Calculated properties

- thortveitite-type Lu2Si2O7, substitutional Cr on the Si site, 1 of 6 replaced: r²SCAN net spin magnetic moment per cell 2 μ_B
- Cd2Zn2SeTe3 (P-4m2), Bi substituting for Te (next to 4 Cd), 1 in 12: r²SCAN (remark: doubtful) net spin magnetic moment per cell 0.333 μ_B, highest spin magnetic moment among all atomic sites 0.104 μ_B
- NiTa2O6 (P42/mnm), Sc substituting for Ni, 1 in 4: GGA-PBEsol net spin magnetic moment per cell 5 μ_B, highest spin magnetic moment among all atomic sites 1.381 μ_B
- LuVO4 (C2/c, No. 15), substitutional Rh on the Lu site, 1 of 4 replaced: vdW-DF-cx net spin magnetic moment per cell 3.967 μ_B, highest spin magnetic moment among all atomic sites 2.533 μ_B
- SiO2 (C2/c, No. 15), substitutional Br on the O site (site 1 of 3), with 2.78% bromine: r2SCAN+rVV10 net spin magnetic moment per cell 1 μ_B, highest spin magnetic moment among all atomic sites 0.139 μ_B
- BaYF5 (C2/c, No. 15), substitutional Cd on the Y site, 1 of 4 replaced: EV93 net spin magnetic moment per cell 1.001 μ_B, highest spin magnetic moment among all atomic sites 0.124 μ_B
- BaLa2S4 (I-42d), Sb substituting for S, 1 in 16: DFT-LDA (remark: doubtful) net spin magnetic moment per cell 0.048 μ_B, highest spin magnetic moment among all atomic sites 0.012 μ_B
- I (P2/c, No. 13), neutral H at an interstitial site, 32-atom supercell: HSE06+D3(BJ) net spin magnetic moment per cell 1 μ_B, highest spin magnetic moment among all atomic sites 0.254 μ_B
- α-BiSeO3Cl, neutral Se monovacancy, 24-atom supercell: r²SCAN net spin magnetic moment per cell 2 μ_B, highest spin magnetic moment among all atomic sites 0.703 μ_B
- Ga7P6As (R3m, No. 160), substitutional Ge on the Ga site (site 6 of 7), 1 of 21 replaced: vdW-DF-C09 (remark: doubtful) net spin magnetic moment per cell 0.245 μ_B, highest spin magnetic moment among all atomic sites 0.041 μ_B
- Ge2As2Te5 (P-3m1, No. 164), substitutional Ir on the Ge site, 1 of 8 replaced: mTASK (remark: doubtful: the moment doesn't fit the electron count, so bands are partly filled on this k-mesh) net spin magnetic moment per cell 0.555 μ_B, highest spin magnetic moment among all atomic sites 0.074 μ_B
- UOSe (P4/nmm), neutral Se vacancy, 24-atom cell: HSE net spin magnetic moment per cell 18 μ_B, highest spin magnetic moment among all atomic sites 1.800 μ_B
- zinc-blende InP, substitutional Pd on the In site, 1 of 16 replaced: GGA-PBEsol (remark: doubtful: the moment doesn't fit the electron count, so bands are partly filled on this k-mesh) net spin magnetic moment per cell 1.666 μ_B, highest spin magnetic moment among all atomic sites 0.427 μ_B
- tetragonal scheelite BiVO4, substitutional Re on the vanadium site, 1 of 4 replaced: r²SCAN net spin magnetic moment per cell 2 μ_B, highest spin magnetic moment among all atomic sites 1.133 μ_B
- Ba2WO3F4 (Cc, No. 9), substitutional H on the O site (site 2 of 3), 1 of 12 replaced: GGA-PBEsol net spin magnetic moment per cell 1 μ_B, highest spin magnetic moment among all atomic sites 0.324 μ_B
- pyrite-type MgO2, substitutional Br on the O site, 1 of 32 replaced: rSCAN net spin magnetic moment per cell 1 μ_B, highest spin magnetic moment among all atomic sites 0.527 μ_B
- BaPbHf2O6 (Amm2, No. 38), substitutional In on the Hf site, 1 of 6 replaced: r2SCAN+rVV10 net spin magnetic moment per cell 1 μ_B, highest spin magnetic moment among all atomic sites 0.098 μ_B
- InGaAl4P6 (P3m1, No. 156), neutral Al monovacancy (site 2 of 4), 36-atom supercell: TASK net spin magnetic moment per cell 3 μ_B, highest spin magnetic moment among all atomic sites 0.333 μ_B
- Au4FBr3 (Cmm2), Pt substituting for Au (next to 2 Br), 1 in 16: HSE06+D3(BJ) (remark: doubtful) net spin magnetic moment per cell 0.000 μ_B, highest spin magnetic moment among all atomic sites 0.043 μ_B
- Sr3CaFe4O12 (Amm2, No. 38), neutral Sr monovacancy (site 1 of 3), 40-atom supercell: HISS (remark: doubtful) net spin magnetic moment per cell 30 μ_B
- cubic SrTiO3 (Pm-3m, No. 221), substitutional Ce on the Sr site, with 12.5% cerium: GGA-PBEsol (remark: doubtful: the moment doesn't fit the electron count, so bands are partly filled on this k-mesh) net spin magnetic moment per cell 0.752 μ_B, highest spin magnetic moment among all atomic sites 0.828 μ_B
- SrSnO3 (Imma, No. 74), substitutional C on the O site (3-fold site), 1 of 18 replaced: r²SCAN net spin magnetic moment per cell 2 μ_B, highest spin magnetic moment among all atomic sites 1.247 μ_B
- AuCoO2 (P63/mmc, No. 194), substitutional Ni on the Co site, 1 of 8 replaced: r²SCAN net spin magnetic moment per cell 1 μ_B, highest spin magnetic moment among all atomic sites 1.331 μ_B
- ilmenite-type CuVO3 (R-3, No. 148), substitutional Bi on the vanadium site, 1 of 8 replaced: r2SCAN+rVV10 net spin magnetic moment per cell 2 μ_B, highest spin magnetic moment among all atomic sites 0.392 μ_B